Computed values

trigonal Sr4AlGa3Si4H4 [P3m1]; GGA-PBEsol; excess enthalpy over a mechanical mixture of P3m1 SrAlSiH and P3m1 SrGaSiH 1.533 meV/atom